TiO2 (titanium(IV) oxide) (I41/amd), anatase structure, uniaxial tension along [100], all other stress components relaxed
functional: DFT-r2SCAN
lowest phonon frequency at 2.5% tensile strain (small-supercell wavevectors, translational modes excluded, negative if imaginary): 1.11 THz

Ru (Fm-3m), under a constant hydrostatic pressure of 8 GPa, in tension along [100], other stresses relaxed, stress and strain counted from the hydrostatic state
functional: DFT-r2SCAN
remark: past the first instability in r2SCAN
lowest phonon frequency at 10% tensile strain (small-supercell wavevectors, translational modes excluded, negative if imaginary): -2.12 THz
lowest phonon frequency at 12.5% tensile strain (small-supercell wavevectors, translational modes excluded, negative if imaginary): -2.97 THz
lowest phonon frequency at 20% tensile strain (small-supercell wavevectors, translational modes excluded, negative if imaginary): -4.26 THz

AlAs (F-43m), in biaxial tension in (110), equal strains in the plane, free along its normal
functional: DFT-r2SCAN
lowest phonon frequency at 14% biaxial strain (small-supercell wavevectors, translational modes excluded, negative if imaginary): 2.52 THz

Cu (copper) (Fm-3m), one-dimensional strain normal to (111), laterally clamped
functional: DFT-r2SCAN
remark: past the first instability in r2SCAN
lowest phonon frequency at 15% tensile strain (small-supercell wavevectors, translational modes excluded, negative if imaginary): 1.21 THz

RuSi (ruthenium monosilicide) (Pm-3m), biaxial tension, ε_xx = ε_yy, σ_zz = 0, z ⊥ (111)
functional: DFT-r2SCAN
remark: past the first instability in r2SCAN
lowest phonon frequency at 6% biaxial strain (small-supercell wavevectors, translational modes excluded, negative if imaginary): -1.24 THz
lowest phonon frequency at 10% biaxial strain (small-supercell wavevectors, translational modes excluded, negative if imaginary): -4.91 THz
lowest phonon frequency at 16% biaxial strain (small-supercell wavevectors, translational modes excluded, negative if imaginary): -6.56 THz